Simulation summary

## amorphous InGaZnO4 with a low mass density of 5.24 g cm⁻³, O atom (neighbours Ga at 1.87 Å (which has 4 O), In at 2.04 Å (5 O), In at 2.11 Å (4 O); 2.51 Å from the defect) at an O vacancy holding one H (charge -1; as H on metal; the missing O was bonded to 1 Ga and 2 Zn; nearest metals Zn at 1.3 Å, Zn at 1.6 Å, Ga at 1.7 Å, In at 3.1 Å and Zn at 3.5 Å)
r2SCAN ΔSCF results
remark: not checked against measurements; a learned potential made the glass; metals trap two of the electrons, and in HSE06 such forms are almost never as stable as charge +1; without the cell's charged background, about 0.2 eV higher per unit of positive charge
O 1s XPS binding energy shift vs. the mean over O atoms in the defect-free film: -0.53 eV